Computed values

hybrid DFT (HSE06) predicts that F on O's site in monoclinic HfO2 (P21/c) (on the 4e site with 3 Hf + 1 O neighbours at a mean 2.19 Å) has a distance from the F atom to its nearest neighbour, Hf (charge 0) of 2.18 Å, a displacement of the F atom from the lattice site (charge 0) of 0.06 Å, a distance from the F atom to its nearest neighbour, Hf (charge -1) of 2.11 Å and a displacement of the F atom from the lattice site (charge -1) of 0.27 Å. hybrid DFT (HSE06) gives the point defect F$_\text{i}$ in Hf1 O4 Zr1 (Cmmm) (remark: the guest may have taken a host atom's site) a distance from the F atom to its nearest neighbour, Hf (charge +1) of 2.22 Å.